{"formula": "Mg2Ga", "sg": "#62", "xc": "r2SCAN, from the optical spectrum", "free-carrier plasma energy [eV]": 6.27}
{"formula": "SrAlGe", "sg": "P-6m2", "xc": "r2SCAN, from the optical spectrum", "free-carrier plasma energy [eV]": 4.05}
{"formula": "LuIrSi", "sg": "Pnma", "xc": "r2SCAN+rVV10, from the optical spectrum", "free-carrier plasma energy [eV]": 2.48}
{"formula": "Li2TlBi2", "sg": "#107", "xc": "r2SCAN+rVV10, from the optical spectrum", "free-carrier plasma energy [eV]": 6.61}
{"formula": "Sn12As2P7", "sg": "P-3m1", "xc": "r2SCAN, from the optical spectrum", "free-carrier plasma energy [eV]": 3.58}
{"formula": "K2Na6Ni3Ga4", "sg": "#164", "xc": "r2SCAN+rVV10, from the optical spectrum", "free-carrier plasma energy [eV]": 4.20}
{"formula": "MgHg", "sg": "Pm-3m", "xc": "r2SCAN+rVV10, from the optical spectrum", "free-carrier plasma energy [eV]": 9.78}
{"formula": "KCu2S2", "sg": "#12", "case": "wavelength: 633, thickness: 10", "xc": "PBE, from the optical spectrum", "free-carrier plasma energy [eV]": 2.11}
{"formula": "Zr3InN", "sg": "#63", "case": "wavelength: 633, thickness: 10", "xc": "PBEsol, from the optical spectrum", "free-carrier plasma energy [eV]": 3.52}
{"formula": "Cs6CdC48", "sg": "#10", "case": "wavelength: 633, thickness: 10", "xc": "PBEsol, from the optical spectrum", "free-carrier plasma energy [eV]": 3.09}
{"formula": "Na4In2PbSn", "sg": "#47", "xc": "r2SCAN+rVV10, from the optical spectrum", "free-carrier plasma energy [eV]": 7.28}
{"formula": "MgIn2Te", "sg": "#139", "case": "wavelength: 633, thickness: 10", "xc": "PBEsol, from the optical spectrum", "free-carrier plasma energy [eV]": 6.17}